Calculated properties

Within MACE-MPA-0+D3(BJ) (machine-learned potential), Sb2SSeTe [C2/m, monoclinic] (remark: without LO-TO splitting) is found to have a highest zone-center phonon frequency of 230 cm-1.
Cs3IrF6 [C2/m, monoclinic] was studied in SevenNet-l3i5 (machine-learned potential) (remark: without LO-TO splitting), where its highest zone-center phonon frequency equals 507 cm-1.
BaSrMgPd [R3m] was studied in MACE-MPA-0 (machine-learned potential) (remark: without LO-TO splitting), where its highest zone-center phonon frequency equals 237 cm-1.
Within GGA-PBEsol, Hf2TiN [Immm, orthorhombic] (remark: without LO-TO splitting) is found to have a highest zone-center phonon frequency of 644 cm-1.
Within GGA-PBEsol, Ta2MoPd [P4/mmm] (remark: without LO-TO splitting) is found to have a highest zone-center phonon frequency of 239 cm-1.
Cs2OsO2Cl4 [I4/mmm, tetragonal] was studied in MACE-MPA-0 (machine-learned potential) (remark: without LO-TO splitting), where its highest zone-center phonon frequency equals 866 cm-1.
Within GGA-PBEsol, Co7Ga3 [C2/m, monoclinic] (remark: without LO-TO splitting) is found to have a highest zone-center phonon frequency of 288 cm-1.
Ti2NbZn [I4/mmm, tetragonal] was studied in GGA-PBEsol (remark: without LO-TO splitting), where its highest zone-center phonon frequency equals 276 cm-1.
Within GGA-PBEsol, Sc2FeAl4Ge2 [I4/mmm] (remark: without LO-TO splitting) is found to have a highest zone-center phonon frequency of 400 cm-1.
Within DFT-LDA, CaZnO2 [Pnma, orthorhombic] (remark: without LO-TO splitting) is found to have a highest zone-center phonon frequency of 629 cm-1.
Within GGA-PBEsol, Hf3FeRh2 [P4/mmm, tetragonal] (remark: without LO-TO splitting) is found to have a highest zone-center phonon frequency of 197 cm-1.
Within MEAM (force field), Co4Ni3 [P6_3/m, hexagonal] (remark: without LO-TO splitting) is found to have a highest zone-center phonon frequency of 308 cm-1.